Crystal  Symmetry  System  Theory  Remark  Result
pseudowollastonite-type strontium metasilicate  -  Si-site Co (site 2 of 2), 1 in every 6 substituted  DFT-r2SCAN  -  computed widest gap near the Fermi level 1.585 eV; computed gap between filled and empty levels 0.358 eV
GeBi$_{2}$Se$_{4}$  No. 166  neutral Ge-on-Bi antisite, 28-atom supercell, +0.8% in-plane biaxial strain, (0001)-oriented in the ordered crystal's frame, pure-element reservoirs  BEEF-vdW  doubtful: it includes the strain energy of another functional's geometry  formation energy -0.6 eV
Al$_{2}$GaP$_{2}$As  No. 44  (0 1 0) surface, film 7.8 angstroms in thickness  HSE06@PBE  -  computed band gap 1.9 eV
fluorite calcium fluoride  -  Ca-site Ru, 1 in every 8 substituted  DFT-r2SCAN  doubtful: the run may have ended in a false, metastable or unconverged electronic or spin state  mean distance from the doped site to its 8 nearest neighbours 2.357 Å
Ga$_{6}$Te$_{3}$SeS$_{2}$  No. 8  Ga-site Al (site 4 of 6), 1 in every 18 substituted  r2SCAN+SOC  doubtful: it includes the strain energy of another functional's geometry  substitution energy -0.1 eV
chalcopyrite magnesium germanium arsenide  -  Ge-site Mo, 1 in every 8 substituted  DFT-PBEsol  -  substitution energy 1.7 eV
TlNbOBr$_{4}$  No. 5  -  rVV10  -  hole mass (harmonic mean over directions) 0.575 m_e
Pb$_{3}$SeTe$_{2}$  No. 15  -  PET-OMat-S (machine-learned potential)  -  formation energy -0.5 eV/atom
Hf$_{2}$Zr$_{3}$Rh$_{3}$  No. 71  -  SevenNet-0 (machine-learned potential)  doubtful: it relaxed to a cell whose proportions differ from the given one's by over 8%  volume 19 Å³/atom
NaAlP2Se6  C2  sheet, 2 layers  rVV10  -  electron affinity 4.4 eV
ordered Ta$_{0.5}$Nb$_{0.5}$Mo  No. 35  (1 0 0) surface, film 9.5 angstroms in thickness  r2SCAN+SOC  -  work function 3.7 eV
YFe$_{4}$Ni$_{8}$  No. 12  neutral interstitial O atom, 26-atom host supercell, chemical potentials taken from the elemental phases  DFT-PBEsol  doubtful: it relaxed to a cell whose proportions differ from the given one's by over 8%  formation energy -1.0 eV